Calculated properties

GaAlN2 (space group Pmn21) by PBEsol+D3 -> calculated Eg 2.63 eV
ordered ReTe₁.₅S₀.₅, 2D form by PBEsol -> N(E) within ~0.2 eV of EF 0.232 states/eV per atom